DFT results

rVV10 predicts that In5GaSe3S3 (P3m1) has a bulk modulus of 30 GPa.
PET-OMat-S (machine-learned potential) gives Nb5Cr4Fe (P4/mmm) (remark: without LO-TO splitting) a highest zone-center phonon frequency of 273 cm⁻¹.
SOGGA gives a substitutional As impurity at the Te site (As(Te)) (site 2 of 3) in monoclinic tantalum(IV) telluride (C2/m) (substitution level 1/18) (remark: doubtful: it includes the strain energy of another functional's geometry) a substitution energy of 0.5 eV.
DFT (LDA) gives the (11-20) surface of SnGe3S2Se2 (R3m) (7.8 Å film) a surface energy of 0.4 J/m².
DFT-HSE06 predicts that a substitutional Sb impurity at the Ge site (Sb(Ge)) in Mg2Ir5B2Ge (P4/mbm) (substitution level 1/4) has a density of states within about 0.4 eV of the Fermi level of 0.112 states/eV per atom.
MACE-MPA-0 (machine-learned potential) predicts that VW2Ge3Si3 (I4mm) (remark: without LO-TO splitting) has a highest zone-center phonon frequency of 358 cm⁻¹.
DFT-PBEsol predicts that a substitutional As impurity at the N site (As(N)) in Ba4N2FBr (R-3m) (substitution level 1/8) has a substitution energy of -0.1 eV.
DFT-HSE06 gives the (001) surface of Ag4Al3 (C2/m) (13.0 Å film) (remark: doubtful: it includes the strain energy of another functional's geometry) a surface energy of 0.8 J/m².